DFT results

crystal	symmetry	system	method	remark	result
the reaction Co(Me-amd)2* → Co(CH3NC(CH3)NCH2)(Me-amd)* + H* on Co/Si-terminated CoSi(100) precovered with 10.2 H per nm²	-	1.56 nm² cell, Me-amd: N,N'-dimethylacetamidinate	rev-vdW-DF2	this method missed its lab check on clean surfaces' barriers; the barrier may be far too high, as the path may not begin at the reactant's lowest pose	activation barrier from the adsorbed reactant 1.88 eV
aqueous reduction half-cell reaction [GeCl2(OH)2(H2O)] + 2 H⁺ + 2 e⁻ ⇌ [GeCl2(H2O)] + 2 H2O	-	-	ωB97M-V/C-PCM//B3LYP-D4 with no outer waters	the same calculation in ωB97M-V/SMD missed its lab check	standard reduction potential vs SHE -0.01 V
Dy2O3	No. 206	Cr_i	DFT-r2SCAN	a lower state may be missing; 4f moments left out	unpaired electrons (charge +5) 1; unpaired electrons (charge +4) 2; unpaired electrons (charge +3) 3; unpaired electrons (charge +2) 4; unpaired electrons (charge +1) 1; local moment on the Cr atom (charge +5, in its PAW sphere) 0.93 μB
Si2H6* → 2 SiH3* at the Si-terminated NiSi2(111) surface covered beforehand by 5.2 CH2CHCH2 per square nanometre	-	periodic surface cell of 1.15 square nanometres	RPBE//rev-vdW-DF2	the surface itself rearranges; the layer has a lower arrangement that the search missed; counts from the reactant's rearranged layer; the search may have missed a lower arrangement of the layer; no saddle, and the path may rise further	energy of the proposed path's top above the separately adsorbed products 1.89 eV
Si2N2O on Si(001)	-	N atom (bonded to 3 Si at 1.69 to 1.75 Å; 2.9 Å from the defect's centre; 3.6 Å into the amorphous Si2N2O from the interface) at an N vacancy (charge +1; 4.6 Å into the amorphous Si2N2O from the interface) in a stack	r2SCAN ΔSCF on HSE06 geometries	atoms' shifts narrowly missed their lab check; one small model of the interface	core-level N 1s binding-energy shift (relative to the mean line inside the amorphous Si2N2O without the defect) 0.64 eV
bare monoclinic HfO2(-111)	-	surface Hf atom (bonded to 6 O, and to Br of the adsorbate; 1.3 Å below the adsorbate-free surface's top heavy atom; one of 4 alike) beside reacted SiBr4 (split into Br3Si (on Hf and O) and Br (on Hf)), coverage 0.76 per nm²	PBEsol ΔSCF on r2SCAN+rVV10 geometries	its lab check passed, but had no case like this; its calibration, in a metal, may not carry over; other products may be lower; less sure for a transition metal in a compound	core-level Hf 4f7/2 binding energy (from the vacuum level of the adsorbate-free surface, calibrated to one measured line) 21.23 eV
zinc-blende-type Zn0.67Mg0.33O alloyed with Ca at a cation fraction of 4.17%	-	fully relaxed, single Zn30Mg16Ca2O48 SQS	r2SCAN+rVV10	-	volume per cation site 23.79 Å³
amorphous multicomponent oxide with In, Ga and Zn cations in a mole ratio of 5:1:6	-	O atom (bonded to 1 In, 1 Ga and 2 Zn; 2.71 Å from the defect) at an O vacancy holding one H (charge +1; as H on metal; the missing O was bonded to 2 In and 2 Zn; nearest metals Zn at 2.0 Å, In at 2.1 Å, In at 2.1 Å, Ga at 3.7 Å and Ga at 3.7 Å)	DFT-r2SCAN	not checked against measurements; a learned potential made the glass; includes a lasting rearrangement of the glass; without the cell's charged background, about 0.2 eV higher per unit of positive charge; with the core hole its sign may differ	initial-state O 1s binding-energy shift (relative to its element's mean in the defect-free film) 0.24 eV; initial-state O 1s binding-energy shift (relative to the same atom without the defect) -0.25 eV